HSE run on V_O near the orthorhombic Hf0.5Zr0.5O2(100)/amorphous SiO2 interface, site in the amorphous SiO2 film, 0.7 Å off interface 2, bonds to 1 hafnium and 1 silicon (remark: one site in one model; shallow levels aren't counted; includes a wider rearrangement of the stack; probably a metastable form) finished: lowest-energy charge state with the Fermi level at the valence-band maximum of orthorhombic Hf0.5Zr0.5O2 = 2 e